Calculated properties

[transition-state theory on r²SCAN+rVV10] amorphous HfO2 with 6.7×10¹⁴ OH/cm², reaction O-H* + InMe3 → O-InMe2* + CH4 (InMe3 = trimethylindium) at a full inhibitor layer of butanethiol (bound by BuSH + OH* → C4H9S* + H2O; 3.3 per nm²), at a gas pressure of 10 Pa, in a 1.19 nm² simulation cell (remark: not checked against measurements; one patch of a glass that a learned potential made; with estimated vibrations): log10 of the net rate per site in s⁻¹ at 150 °C, ignoring competing reactions = 2.0, log10 of the net rate per site in s⁻¹ at 250 °C, ignoring competing reactions = 1.2, log10 of the net rate per site in s⁻¹ at 350 °C, ignoring competing reactions = 0.7
[transition-state theory on r²SCAN+rVV10] pristine TiN(100), reaction [C5H8O2]H* + RuO4 → [C5H8O2]ORuO2(OH)* at a full inhibitor layer of pivalic acid (bound by tBuCOOH → C5H9O2* + ½ H2; 3.9 per nm²), at a gas pressure of 10 Pa, in a 1.78 nm² simulation cell (remark: not checked against measurements; an unconfirmed saddle; each molecule is taken to wait as the bound ion; its electronic state is in doubt; the adsorbed precursor is ionized, so this holds only at about one per cell; the reference layer relaxed to a lower form; with estimated vibrations): log10(ν / s⁻¹) of the reaction out of the adsorbed state at 250 °C = 10.8, log10[k(250 °C)/s⁻¹] for the adsorbed precursor state reacting = -3.5
[transition-state theory on rev-vdW-DF2//r²SCAN+rVV10] W(110) (clean surface), reaction ZrCp(NMe2)3 → C11H22N3Zr* + H* (by C-H scission; ZrCp(NMe2)3 = (cyclopentadienyl)tris(dimethylamido)zirconium) at a full inhibitor layer of (dimethylamino)trimethylsilane (bound by SiMe3(NMe2) → SiC5H14N* + ½ H2; 2.0 per nm²), at a gas pressure of 10 Pa, in a 1.48 nm² simulation cell (remark: not checked against measurements; a product has no bond to the surface, and might desorb; with estimated vibrations): log kb (base 10, backward reaction, s⁻¹) at 250 °C = 6.6
[transition-state theory on HSE06-D3(BJ)//r²SCAN+rVV10] amorphous SiO2 with 4.1×10¹⁴ OH/cm², reaction [C4H12NSi]* + RuCpEt(CO)2 → [C4H12NSi]Ru(C5H5)Et(CO)* + CO (RuCpEt(CO)2 = dicarbonyl(cyclopentadienyl)(ethyl)ruthenium) at a full inhibitor layer of bis(dimethylamino)dimethylsilane (bound by SiMe2(NMe2)2 + H* → SiC4H12N* + C2H7N; 2.1 per nm²), less one molecule per cell,, at a gas pressure of 10 Pa, in a 1.45 nm² simulation cell (remark: not checked against measurements; an unconfirmed saddle; one patch of a glass that a learned potential made; the reference layer relaxed to a lower form; the slab has a lower form; with estimated vibrations): log10[k(250 °C)/s⁻¹] for the adsorbed precursor state reacting = -12.2